Simulation summary

According to DFT-PBEsol, trigonal BiYO2S in No. 156 (same cell size and shape as LaBiO2S) has a mean NN distance of 2.438 angstrom and an average distance from the Y site to its 4 nearest neighbors of 2.345 angstrom. According to DFT (r2SCAN), hexagonal InZr4AlC2 in No. 187 (same cell size and shape as MgZr4InC2) has a mean NN distance of 2.542 angstrom and an average distance from the Al site to its 12 nearest neighbors of 3.260 angstrom.